Simulation summary

Formula	Symmetry	Case	Functional	Remark	Result
amorphous SiO2 surface model (OH coverage = 4.1 nm⁻²)	-	band of the symmetric C-H stretch of CH3 bonded to O (one mode per cell) at the reacting site after the step O-H* + SiMe3(OMe) → O-SiMe2(OMe)* + CH4, 1.5 nm² cell	r²SCAN+rVV10	such values missed their lab check in r2SCAN+rVV10; one small patch, and a learned potential made the glass; the product may have lower forms	vibrational frequency in the harmonic approximation 3009 cm⁻¹; anharmonic wavenumber estimated from a Morse potential 2880 cm⁻¹; harmonic wavenumber after deuteration (H → D) 2154 cm⁻¹
hexagonal TaSi2	P6_222	interstitial boron (B_i) diffusion	r2SCAN meta-GGA	not checked against measurements; by separate channels that join only at a higher energy	migration energy Em within the (001) plane excluding ZPE 2.05 eV; (001) in-plane migration barrier with zero-point correction 2.01 eV
amorphous indium zinc oxide with an atomic In:Zn ratio of 2:1	-	In atom (bonded to 5 O; 3.96 Å from the defect) at an O vacancy holding two H (charge +2; as one H on metal and a hydroxyl; the missing O was bonded to 4 In; nearest metals In at 1.9 Å, In at 2.4 Å, In at 2.5 Å, In at 2.9 Å and Zn at 3.5 Å)	r2SCAN meta-GGA	such values missed their lab check, which had only other elements; a learned potential made the glass	¹¹⁵In nuclear quadrupole coupling constant (C_Q) 413 MHz; quadrupole asymmetry parameter η 0.08
amorphous Al2O3 on β-Ga2O3(-201)	-	O atom (bonded to 3 Al at 1.73 to 2.15 Å; 4.5 Å from the defect's centre; 3.4 Å into the amorphous Al2O3 from the interface) at an O vacancy (charge 0; 2.6 Å into the amorphous Al2O3 from the interface) in a stack	HSE06 ΔSCF	atoms' shifts narrowly missed their lab check; one small model of the interface; the glass has partly ordered; includes this model's interface dipole	core-level O 1s binding-energy shift relative to the mean line inside the β-Ga2O3 without the defect -0.10 eV
amorphous gallium zinc oxide with an atomic Ga:Zn ratio of 1:2	-	O atom (bonded to 1 Ga and 2 Zn; 2.80 Å from the defect) at interstitial H (charge +1; as a hydroxyl; nearest metals Zn at 2.4 Å, Zn at 2.4 Å, Zn at 2.4 Å, Ga at 2.6 Å and Zn at 2.8 Å)	r2SCAN meta-GGA	such values missed their lab check; a learned potential made the glass; includes a lasting rearrangement of the glass	C_Q (e²qQ/h) of ¹⁷O 5.02 MHz; quadrupole asymmetry parameter η 0.65
cubic W	Im-3m	Y on W's site at the 1/2⟨111⟩ 71° mixed dislocation, Burgers vector 1/2⟨111⟩, line along ⟨111⟩, glide plane (110), one defect per 8.2 Å of line	r²SCAN on PBEsol geometries	this method missed its lab check	dislocation binding energy Eb (Eb > 0 means attraction) 1.83 eV
transition state of the gas-phase abstraction Cu(P(CH3)3)(acac) + H → Cu(CH3C(O)CHC(CH2)O)(P(CH3)3) + H2	-	doublet path; acac: acetylacetonate	ωB97X-D3(BJ)	-	bond-breaking C···H distance 1.32 Å; breaking-bond C-H MBO 0.51; length of the forming H–H bond 0.96 Å; Mayer bond index of the incipient H–H bond 0.48
an α-In2Se3-type monolayer of GaInSSe2 (Se-Ga-S-In-Se from the bottom)	-	relaxed from a polar start, fourfold metal below and sixfold above	HSE06 on r²SCAN+rVV10 geometries	not checked against measurements	calculated Eg 1.28 eV
fluorine-passivated α-Al2O3(0001) with 10.2 fluorine atoms per nm²	-	ligand transfer F* + Al(CH3)3 → CH3* + AlF(CH3)2, which hands CH3 to a top Al atom (originally bonded to 2 O and 2 F; already with 2 CH3 in place of as many F), 1.37 nm² cell	ωB97M-V//r²SCAN+rVV10	r2SCAN+rVV10 missed its lab check on barriers; a lower path may exist; the barrier may be largely the molecule's release from another site; the starting surface has a lower form	intrinsic activation energy (relative to the adsorbed reactant) 1.82 eV; energy of the TS referenced to the separated reactants 0.70 eV; activation energy of the reverse reaction, measured from the adsorbed products 0.21 eV
4H-SiC	-	C_Si-Cl_C, 4H polytype, charge +3, on the Si site with 4 C at 1.88 to 1.89 Å and the C site with 4 Si at 1.88 to 1.90 Å, atom: Cl with 3 Si at 2.22 to 2.23 Å and 1 C at 2.49 Å, part of the defect	HSE06 ΔSCF on r²SCAN geometries	such values missed their lab check, which had only other elements	Cl 2p core-level binding energy shift relative to substitutional Cl on the C site in charge state +3 -0.45 eV
cubic RuAl	Pm-3m	calcium diffusion by exchange with a vacancy, on Al's site, paired with a vacancy of Al	RPBE on r²SCAN geometries	not checked against measurements; an upper bound; activation energies built on it missed their lab check	barrier to long-range 3D migration 3.40 eV; maximum saddle-point energy of the dopant-moving jumps, with the lowest dopant–vacancy pair as zero 2.26 eV
fluorine-terminated m-ZrO2(-111) with a F surface density of 18.0 nm⁻²	-	ligand transfer F* + AlCl(CH3)2 → CH3* + AlFCl(CH3), which hands CH3 to a top Zr atom (originally bonded to 5 F and 3 O; already with 2 CH3 in place of as many F), 1.33 nm² cell	r²SCAN+rVV10	the starting surface has a lower form; the surface is metastable, as it has a lower form	transition-state Bader charge of the reacting Zr atom 2.44 e; transition-state Bader charge of the reacting F atom -0.86 e; transition-state Bader charge of the reacting Al atom 2.44 e; transition-state Bader charge of the reacting C atom -0.44 e
initially bare GaAs(110), after adsorbing 26.6 O per nm²	-	reaction O(g) → O(surface), 1.35 nm² cell	r²SCAN+rVV10	this method missed its lab check on metals; a rebuilt layer, which a real surface needn't reach	mean reaction energy between zero coverage and this coverage -5.29 eV
Si/Ti-terminated TiSi(210) with one Ti atom, 0.4 Å below the surface, replaced by Si	-	axes b < c < a	BEEF-vdW on rescaled rev-vdW-DF2 geometries	the same calculation in rev-vdW-DF2 missed its lab check on pure metals	reaction energy ΔE for host + Si(s) → Si-substituted host + Ti(s) 2.10 eV; segregation energy E_seg with respect to the same type of site at a depth of 5.1 Å (negative if this site is favoured) -1.83 eV
bare Ir(111) surface	-	band of the antisymmetric Si-C stretch of CH3 bonded to Si (mixed with the rock of CH3 bonded to Si; 2 modes per cell) at the reacting site before the step Cl* + SiMe3* → SiMe3Cl (earlier: SiMe3Cl dissociates at its bond to Cl), 1.0 nm² cell	rev-vdW-DF2	such values missed their lab check in r2SCAN+rVV10	harmonic band position averaged over modes with intensities as weights 655 cm⁻¹
c-BN	-	Ti_B-Vac_B, in the lowest form on its migration path	HSE06 hybrid DFT	not checked against measurements	relaxation volume (charge state -2, electron reservoir at the VBM) 11.7 Å^3; relaxation volume ΔV_rel of the -2 charge state, Fermi energy at the conduction band edge 10.7 Å^3
GaSb	-	S_Sb defect, charge +1	r2SCAN meta-GGA	-	S off-centering distance d_off 0.00 Å
polar orthorhombic (Pca21) ZrO2 with La on 6.25% of the cation sites and compensating vacancies on 1.56% of the O sites	-	clamped to the polar phase's (001) plane at -1% biaxial strain, in its own lowest orientation, one quasi-random Zr30La2O63 cell	r2SCAN meta-GGA	not checked against measurements	calculated Eg (counting any defect levels) 3.91 eV
grain-boundary diffusion of Si in the bcc Mo Σ13 (510)[001] symmetric tilt boundary	-	-	RPBE	the same calculation in r2SCAN missed its lab check	E_segr vs the solute in its ground-state site in bulk Mo (<0 = bound) -0.99 eV
InSb:N (F-43m, N_N = 4.5×10²⁰ cm⁻³, 3.12% of Sb sites)	-	periodic array of neutral dopants, at the undoped r2SCAN+rVV10 lattice, no spin-orbit coupling	HSE06 on r²SCAN geometries	this method missed its lab check; the doped cell's gap is inverted; the doped cell is a semimetal	calculated bandgap shift upon doping, measured between the host-like band edges -0.514 eV
gaseous In(allyl)Me2⁻	-	doublet, anion of: (allyl)dimethylindium	ωB97X-D3(BJ)	-	zero-point vibrational energy (ZPVE) 3.757 eV
amorphous In-Ga-Zn oxide (In:Ga:Zn = 2:1:3)	-	Zn atom (bonded to 5 O at 1.96 to 2.19 Å), defect-free, quenched sample 5	r2SCAN meta-GGA	such values missed their lab check; a learned potential made the glass	⁶⁷Zn quadrupole coupling constant (C_Q) 7.2 MHz; quadrupole asymmetry parameter η 0.85
amorphous phase of In-Ga-Zn-O with 2:1:2 cation stoichiometry	-	O atom (bonded to 2 In, 1 Ga and 1 Zn; 2.69 Å from the defect) at interstitial H (charge -1; as a hydroxyl; nearest metals In at 2.7 Å, Zn at 2.7 Å, Zn at 2.7 Å, Ga at 2.9 Å and Zn at 3.0 Å)	HSE06 on r²SCAN geometries	such values missed their lab check; a learned potential made the glass; metals trap two of the electrons, and in HSE06 such forms are almost never as stable as charge +1; includes a lasting rearrangement of the glass	C_Q (e²qQ/h) of ¹⁷O 2.57 MHz
GaN	-	Cd_Ga defect, charge 0, spin 1/2, about Cs symmetry, nucleus: Ga with 4 N at 1.94 to 1.95 Å, 3.52 Å from the atom with the most spin	PBEsol on HSE06 geometries	the isotropic part lacks core polarization	A_iso(⁶⁹Ga) -14.2 MHz; anisotropic part (A∥ − a_iso)/2 of the ⁶⁹Ga hyperfine interaction 0.55 MHz
near-interface V_N–F defect in the Al2O3/GaN(0001) stack	-	4.1 Å into the GaN from interface 1, the Ga face, (0001), of GaN against Al2O3	HSE06 hybrid DFT	one site in one model; this method missed its lab check	E(+2/0) − EV, with EV of GaN 2.58 eV
SiH2Cl2 adsorbed on Ru/Si-terminated CsCl-type RuSi(110) precovered with 6.2 CO per nm²	-	0.97 nm² cell	r²SCAN+rVV10//rev-vdW-DF2	the same calculation in rev-vdW-DF2 missed its lab check on clean surfaces; an adsorbed state may be short-lived; it may split as it lands	shift in adsorption energy vs. the clean surface (positive if weaker) 0.60 eV
the aqueous cleavage of the Si-O bond of Si(OH)2F-OSiH3 (a cluster model of SiO2) by water	-	4 further explicit waters, in pure water, associative path	LC-ωPBE-D3(BJ)/SMD//B3LYP-D4	this method missed its lab check	Gibbs free energy change at 25 °C on going from the separated reactants to transition state 4 (breaking of the Si-O bond) 56.5 kJ/mol; free energy of the product complex with respect to the isolated reactants at 25 °C 30.0 kJ/mol
hexagonal MoP	P-6m2	Mn_P defect	RPBE on r²SCAN geometries	not checked against measurements	heat of solution of manganese (references: bulk Mn and bulk P) 2.94 eV
fluorinated monoclinic HfO2(001), with 7.6 bridging F per nm²	-	surface Hf atom (bonded to 4 O and 2 F, and to Cl of the adsorbate; 1.0 Å below the adsorbate-free surface's top heavy atom) beside intact adsorbed ZrCl4, coverage 0.95 per nm²	r²SCAN ΔSCF on r²SCAN+rVV10 geometries	its lab check passed, but had no case like this; one of several forms of this termination; the surface is metastable, as it has a lower form; its calibration, in a metal, may not carry over; less sure for a transition metal in a compound	Hf 4f7/2 BE (vs. E_vac of the adsorbate-free surface, one-point calibration to experiment) 22.61 eV
amorphous In-Ga oxide (In:Ga = 1:1)	-	O atom (bonded to 2 In and 2 Ga; 2.74 Å from the defect) at interstitial H (charge -1; as a hydroxyl; nearest metals Ga at 2.3 Å, Ga at 2.6 Å, In at 2.6 Å, Ga at 2.6 Å and In at 2.7 Å)	LAK on r²SCAN geometries	such values missed their lab check; a learned potential made the glass; metals trap two of the electrons, and in HSE06 such forms are almost never as stable as charge +1; includes a lasting rearrangement of the glass	C_Q (e²qQ/h) of ¹⁷O -1.73 MHz
reaction Ti(CH3)Cl3* → Ti(CH2)Cl3* + H* on Si-terminated C54-TiSi2(111) precovered with 17.6 H per nm²	-	1.36 nm² cell	r²SCAN+rVV10//rev-vdW-DF2	the same calculation in rev-vdW-DF2 missed its lab check on clean surfaces' barriers; the layer has a lower arrangement that the search missed; the surface itself rearranges; the layer rearranges into a higher form than its reference, and a lower one may exist; the search may have missed a lower arrangement of the layer; may include a further rebuilding of the surface; the clean surface was searched harder than the layer	ETS(covered) − ETS(clean), both relative to the gas phase 0.85 eV
otherwise hydrogen-covered silicon (110) face	-	band of the symmetric Sn-Cl stretch of Cl bonded to Sn (mixed with the motion of the slab's own bonds; 2 modes per cell) at the reacting site after the step SnCl4(g) → SnCl3* + Cl* (at two bonded surface atoms (bare Si and bare Si)), 1.3 nm² cell	r²SCAN+rVV10	not checked against measurements; the product may have lower forms; less sure, as it couples to atoms that were held	IR band intensity per simulation cell (electric field along the surface normal) 12 km/mol